Computed values

compound; space group; system; theory; remark; G0W0-corrected r2SCAN minimum direct band gap [eV]; energy difference between the lowest direct and fundamental quasiparticle gaps (G₀W₀, r²SCAN starting point) [eV]
BiIrS; P213; start: r²SCAN; G0W0@r2SCAN; -; 1.58; 0.30
Sm2As4O9; #2; -; G0W0@r2SCAN; 4f levels left out; 5.54; 0.06
BaRh2Ge4S6; #61; start: r²SCAN; G0W0@r2SCAN; -; 2.12; 0.00
Zn2GeSe4; I-42m; start: r²SCAN; G0W0@r2SCAN; -; 2.86; 0.00
Er2ZnS4; #62; -; G0W0@r2SCAN; 4f levels left out; 4.05; 0.00
Ba3ScBi3; #64; start: r²SCAN; G0W0@r2SCAN; -; 1.57; 0.00
indium oxyfluoride; #70; start: r²SCAN; G0W0@r2SCAN; -; 3.75; 0.00